First-principles data

When cubic Sr4Po3S (space group Pm-3m, No. 221) is calculated with DFT-r2SCAN (remark: doubtful: the cell and its end members may not have kept one structure), the ΔH_mix relative to SrPo (Fm-3m) and SrS (Fm-3m) is 101.9 meV atom⁻¹.
We ran SG4 on cubic Sr4PoS3 (space group Pm-3m, No. 221) (remark: doubtful: it includes the strain energy of another functional's geometry) and found that its ΔH_mix relative to SrPo (Fm-3m) and SrS (Fm-3m) is 124.2 meV atom⁻¹.